Calculated properties

W2AlInO8 (space group Cm) by LAK -> strong optical absorption onset E_onset at 10 μm⁻¹ 3.103 eV, 589 nm reflectivity 18.93 %, refractive index n (λ = 589 nm) 2.537, k at 589 nm 0.091, refractive index n (λ = 193 nm) 1.733, k at 193 nm 0.816
CaAg2S2 (space group P-3m1), at 5 GPa by GW (G₀W₀@HSE06) -> strong optical absorption onset E_onset at 10 μm⁻¹ 3.811 eV, 589 nm reflectivity 20.53 %, refractive index n (λ = 589 nm) 2.657, k at 589 nm 0.004, refractive index n (λ = 193 nm) 2.595, k at 193 nm 1.617
MgAl2SnO6 (space group P-3m1) by r²SCAN+D3(BJ) -> strong optical absorption onset E_onset at 10 μm⁻¹ 5.369 eV, 589 nm reflectivity 8.635 %, refractive index n (λ = 589 nm) 1.827, k at 589 nm 0.083, refractive index n (λ = 193 nm) 1.979, k at 193 nm 0.288
SnO (space group Pca21), -1.5% uniaxial strain along [100] by rev-vdW-DF2 -> strong optical absorption onset E_onset at 10 μm⁻¹ 2.621 eV, 589 nm reflectivity 26.77 %, refractive index n (λ = 589 nm) 3.144, k at 589 nm 0.002, refractive index n (λ = 193 nm) 1.680, k at 193 nm 1.248 [experiment: unstrained SnO (P4/nmm): refractive index 2.78 (at 589 nm)]
carbon disulfide (space group Cmce), -2.4% biaxial strain in the (001) plane by rVV10 -> strong optical absorption onset E_onset at 10 μm⁻¹ 2.893 eV, 589 nm reflectivity 21.84 %, refractive index n (λ = 589 nm) 2.755, k at 589 nm 0.000, refractive index n (λ = 193 nm) 1.746, k at 193 nm 0.246
zinc telluride (space group P42/mnm) by r2SCAN meta-GGA -> strong optical absorption onset E_onset at 10 μm⁻¹ 2.928 eV, 589 nm reflectivity 27.61 %, refractive index n (λ = 589 nm) 3.210, k at 589 nm 0.108, refractive index n (λ = 193 nm) 1.615, k at 193 nm 2.449 [experiment: ZnTe (cubic, point group -43m, F-43m): refractive index 3.06 (single crystal, at 589 nm)]
lead borophosphate (space group P3121), +2.4% biaxial strain in the (10-10) plane by mBEEF -> strong optical absorption onset E_onset at 10 μm⁻¹ 5.406 eV, 589 nm reflectivity 9.086 %, refractive index n (λ = 589 nm) 1.863, k at 589 nm 0.000, refractive index n (λ = 193 nm) 2.444, k at 193 nm 0.466
HfZrSi2O8 (space group P-42m) by HSE06 hybrid DFT -> strong optical absorption onset E_onset at 10 μm⁻¹ 6.672 eV, 589 nm reflectivity 11.08 %, refractive index n (λ = 589 nm) 1.998, k at 589 nm 0.000, refractive index n (λ = 193 nm) 2.364, k at 193 nm 0.122
SrHfPb2O6 (space group F-43m), on the lattice of CaHfPb2O6 by HSE06 hybrid DFT -> strong optical absorption onset E_onset at 10 μm⁻¹ 5.012 eV, 589 nm reflectivity 13.46 %, refractive index n (λ = 589 nm) 2.159, k at 589 nm 0.000, refractive index n (λ = 193 nm) 2.103, k at 193 nm 1.261
silicon (space group P43212) by LC-ωPBE -> strong optical absorption onset E_onset at 10 μm⁻¹ 6.518 eV, 589 nm reflectivity 25.50 %, refractive index n (λ = 589 nm) 3.040, k at 589 nm 0.000, refractive index n (λ = 193 nm) 5.022, k at 193 nm 0.077 [experiment: Si (Fd-3m): refractive index 3.42 (at 4000 nm)]
ZrS2O6 (space group P-3m1) by r²SCAN+D3(BJ) -> strong optical absorption onset E_onset at 10 μm⁻¹ 4.809 eV, 589 nm reflectivity 9.945 %, refractive index n (λ = 589 nm) 1.921, k at 589 nm 0.000, refractive index n (λ = 193 nm) 2.081, k at 193 nm 1.238
NaCuSe (space group Cmme) by HSE06 hybrid DFT -> strong optical absorption onset E_onset at 10 μm⁻¹ 3.981 eV, 589 nm reflectivity 15.53 %, refractive index n (λ = 589 nm) 2.301, k at 589 nm 0.000, refractive index n (λ = 193 nm) 1.950, k at 193 nm 1.569